Simulation summary

the first intermediate in the aqueous cleavage of the Si-N bond of SiF3-NHSiH3 (a cluster model of silicon nitride) by F⁻, 4 further explicit waters, etchant at 1 mol/L, associative path; at this point: adduct by B3LYP-D4/C-PCM -> Si-N distance (bond to the leaving group) 1.713 Å
fourth transition state in the aqueous cleavage of the Si-N bond of Si(OPO(OH)2)(OH)2-NHSiH3 (a cluster model of nitride in phosphoric acid) by HF with H3PO4, 3 further explicit waters, etchant at 1 mol/L, its parts already together, associative path; at this point: Si-N breaks by B3LYP-D4/C-PCM -> Si-N distance (bond to the leaving group) 2.462 Å, magnitude of the imaginary frequency 168 cm-1
the third transition state in the aqueous cleavage of the Si-N bond of SiF3-N(CH3)2 (a cluster model of SiCN) by HF2⁻, 3 further explicit waters, etchant at 1 mol/L, associative path; at this point: Si-F forms by B3LYP-D4/C-PCM -> Si-N distance (bond to the leaving group) 1.939 Å, magnitude of the imaginary frequency 66 cm-1, Si-F distance (forming bond) 2.890 Å, angle between the forming bond and the bond to the leaving group 68 degrees
the third intermediate in the aqueous cleavage of the Si-N bond of Si(NH2)3-NH2 (a cluster model of silicon nitride) by F⁻, 4 further explicit waters, etchant at 1 mol/L, associative path; at this point: adduct by B3LYP-D4/C-PCM -> Si-N distance (bond to the leaving group) 2.001 Å, Si-F distance (new bond) 1.731 Å, angle between the new bond and the bond to the leaving group 180 degrees
Si(NH₂)(OH)₂-NH₂ cluster (model of silicon nitride) at the second transition state of aqueous Si-N cleavage by HF₂⁻ with NH₄⁺, 3 further explicit waters, etchant at 1 mol/L, its parts already together, associative path; at this point: Si-N breaks by B3LYP-D4/C-PCM -> Si-N distance (bond to the leaving group) 2.887 Å, magnitude of the imaginary frequency 96 cm-1
second intermediate in the aqueous cleavage of the Si-N bond of Si(NH₂)₃-NH₂ (a cluster model of silicon nitride) by F⁻, 3 further explicit waters, etchant at 1 mol/L, associative path; at this point: adduct by B3LYP-D4/C-PCM -> Si-N distance (bond to the leaving group) 1.743 Å, angle between the new bond and the bond to the leaving group 92 degrees
first intermediate (IM1) in the aqueous reaction of the H₂PO₄⁻ ion with Si(OH)F₂-NHSiH₃ (silicon nitride cluster model, Si-N cleavage), 3 further explicit waters, etchant at 1 mol/L, associative path; at this point: adduct by B3LYP-D4/C-PCM -> Si-N distance (bond to the leaving group) 1.720 Å
the third transition state in the aqueous cleavage of the Si-N bond of SiF3-N(SiH3)2 (a cluster model of silicon nitride) by water, 1 further explicit water, in pure water, associative path; at this point: Si-N breaks by B3LYP-D4/C-PCM -> Si-N distance (bond to the leaving group) 2.417 Å, magnitude of the imaginary frequency 74 cm-1